Calculated properties

PBEsol gives the (11-20) surface of FeCoPt (P-6m2, #187) (10.2 Å thick layer) a surface energy γ of 2.2 J/m2.
LDA predicts that the (110) surface of chalcopyrite AgInSe2 (I-42d, #122) (6.4 Å thick layer) (remark: doubtful: it includes the strain energy of another functional's geometry) has a surface energy γ of 0.4 J/m2.
PBEsol gives the (100) surface of RbCaCl3 (I4/mcm) (7.4 Å film) a surface energy γ of 0.2 J/m2.
optB88-vdW gives the (100) surface of HfTiCu (P4/nmm, #129) (7.6 Å thick layer) (remark: doubtful: it includes the strain energy of another functional's geometry) a surface energy γ of 2.2 J/m2.
LDA (VWN) predicts that the (110) surface of MoIr (P4/mmm, #123) (3.9 Å thick layer) (remark: doubtful: it includes the strain energy of another functional's geometry) has a surface energy γ of 3.5 J/m2.
HSE06 gives the (10-10) surface of HfTiSi (P-62m) (18.0 Å film) (remark: doubtful: it includes the strain energy of another functional's geometry) a surface energy γ of 2.6 J/m2.
rev-vdW-DF2 gives the (11-20) surface of SrPtSb (P-6m2, #187) (6.8 Å thick layer) (remark: doubtful: it includes the strain energy of another functional's geometry) a surface energy γ of 1.0 J/m2.
r2SCAN predicts that the (010) surface of La8Ag2Al (C2/m, #12) (7.7 Å thick layer) (remark: doubtful: the cells may differ in a second way, such as a distortion that only some of them made, so their differences needn't come from the stated change) has a surface energy γ of 0.8 J/m2.
N12 predicts that the (100) surface of Mg2Zn2Al (P4/mbm, #127) (16.5 Å thick layer) has a surface energy γ of 1.2 J/m2.
r2SCAN gives the (100) surface of Nb3N (Pnma, #62) (5.5 Å thick layer) a surface energy γ of 2.3 J/m2.
HSE12 predicts that the (11-20) surface of MnMoP2 (P63/mmc, #194) (4.8 Å thick layer) (remark: doubtful: it includes the strain energy of another functional's geometry) has a surface energy γ of 1.8 J/m2.
HSE12 predicts that the (101) surface of BiNbO4 (I41/a, #88) (9.6 Å thick layer) (remark: doubtful: it includes the strain energy of another functional's geometry) has a surface energy γ of 0.4 J/m2.